## In₂GaN₂As (space group #156)
HSE06 results
ΔE_f: 0.0 eV atom⁻¹